Computed values

Task: estimate the DFT (r2SCAN) result for GaAl3N3P (space group Amm2) (at 1.5 GPa).
Answer: longest distance from Al to its first shell of neighbours 2.017 Å and change in volume -0.935 %

Q: What does DFT (r2SCAN) give for Al4SiC4 (space group P63mc, no. 186) (remark: doubtful: a label or description may not fit the structure that was computed)?
A: The longest distance from Al to its first shell of neighbours is 2.146 Å.

Q: What does DFT (r2SCAN) give for AlPS3Se (space group P1, no. 1) ((001) plane strained biaxially by -0.8%)?
A: The longest distance from Al to its first shell of neighbours is 2.397 Å and the strain normal to the (001) plane is 0.880 %.

Task: estimate the hybrid DFT (HSE06) result for Sc2AlN3 (space group Immm, no. 71) (+1.2% strain applied along the [010] axis).
Answer: longest distance from Al to its first shell of neighbours 2.243 Å and mean transverse strain -0.282 %

Task: estimate the DFT (r2SCAN) result for Co2PtNiAlSi (space group I212121).
Answer: longest distance from Al to its first shell of neighbours 2.443 Å

Q: What does DFT (r2SCAN) give for In3AlP3As (space group Amm2) (+1.2% biaxial strain in the (010) plane)?
A: The longest distance from Al to its first shell of neighbours is 2.514 Å and the strain normal to the (010) plane is -0.762 %.

Q: What does DFT-PBEsol give for Cr2FeAl (space group Pmmm, no. 47) ((001) plane strained biaxially by +1.2%) (remark: doubtful)?
A: The longest distance from Al to its first shell of neighbours is 2.929 Å and the strain normal to the (001) plane is -0.798 %.

Task: estimate the hybrid DFT (HSE06) result for C54 RuAl2 (+1.5% strain applied along the [010] axis).
Answer: longest distance from Al to its first shell of neighbours 2.771 Å and mean transverse strain -0.244 %

Q: What does DFT (r2SCAN) give for InAl2PAs2 (space group Imm2, no. 44) (1 GPa)?
A: The longest distance from Al to its first shell of neighbours is 2.453 Å and the change in volume is -1.302 %.

Task: estimate the DFT (r2SCAN) result for Y6AlGaSe4 (space group C2/m) (+0.5% biaxial strain in the (001) plane).
Answer: longest distance from Al to its first shell of neighbours 2.967 Å and strain normal to the (001) plane -0.463 %

Task: estimate the DFT (r2SCAN) result for Al6P5As (space group C222) (+2.4% uniaxial strain along [010]).
Answer: longest distance from Al to its first shell of neighbours 2.441 Å and mean transverse strain -0.757 %

Q: What does hybrid DFT (HSE06) give for ScGaAl2N4 (space group Cmmm, no. 65) (-1.5% strain applied along the [100] axis)?
A: The longest distance from Al to its first shell of neighbours is 2.117 Å and the mean transverse strain is 0.333 %.

Q: What does DFT-PBEsol give for ScAlN2 (space group Pmc21)?
A: The longest distance from Al to its first shell of neighbours is 1.964 Å.

Q: What does DFT (r2SCAN) give for Sc2Ru2Al (space group Immm, no. 71)?
A: The longest distance from Al to its first shell of neighbours is 2.540 Å.

Q: What does DFT (r2SCAN) give for Al2PSb (space group Pmc21, no. 26) (2 GPa)?
A: The longest distance from Al to its first shell of neighbours is 2.638 Å and the change in volume is -2.647 %.

Task: estimate the DFT (r2SCAN) result for AlBNP (space group Pmc21, no. 26) ((100) plane strained biaxially by -1.5%).
Answer: longest distance from Al to its first shell of neighbours 1.902 Å and strain normal to the (100) plane 0.892 %

Task: estimate the DFT (r2SCAN) result for In2GaAlSb3As (space group P1).
Answer: longest distance from Al to its first shell of neighbours 2.684 Å

Q: What does DFT (r2SCAN) give for InAl2P3 (space group Imm2, no. 44) (4 GPa)?
A: The longest distance from Al to its first shell of neighbours is 2.349 Å and the change in volume is -4.290 %.

Task: estimate the DFT (r2SCAN) result for Al2B3N5 (space group Imm2, no. 44) ((001) plane strained biaxially by +2%).
Answer: longest distance from Al to its first shell of neighbours 1.880 Å and strain normal to the (001) plane -1.377 %

Q: What does DFT (r2SCAN) give for In2AlGaSe6 (space group P1, no. 1) (4 GPa)?
A: The longest distance from Al to its first shell of neighbours is 2.420 Å and the change in volume is -10.15 %.

Task: estimate the DFT (r2SCAN) result for CdInAlSe3Te (space group P1, no. 1) (+3.6% strain applied along the [100] axis).
Answer: longest distance from Al to its first shell of neighbours 2.633 Å and mean transverse strain -1.212 %

Q: What does DFT (r2SCAN) give for Rh3PtAl4 (space group Pmmm, no. 47) (6 GPa)?
A: The longest distance from Al to its first shell of neighbours is 3.162 Å and the change in volume is -2.644 %.

Q: What does hybrid DFT (HSE06) give for InAl4P3As2 (space group Imm2, no. 44) ((001) plane strained biaxially by -2.4%)?
A: The longest distance from Al to its first shell of neighbours is 2.442 Å and the strain normal to the (001) plane is 2.325 %.

Q: What does hybrid DFT (HSE06) give for Al4N3P (space group Pm, no. 6) ((001) plane strained biaxially by +3%)?
A: The longest distance from Al to its first shell of neighbours is 2.031 Å and the strain normal to the (001) plane is -1.941 %.

Task: estimate the DFT (r2SCAN) result for Al2PAs (space group Pmc21, no. 26) (4 GPa).
Answer: longest distance from Al to its first shell of neighbours 2.422 Å and change in volume -4.287 %

Task: estimate the DFT (r2SCAN) result for Ca2Mg2Au4AlGa (space group C222) (-3% biaxial strain in the (010) plane).
Answer: longest distance from Al to its first shell of neighbours 2.873 Å and strain normal to the (010) plane 3.115 %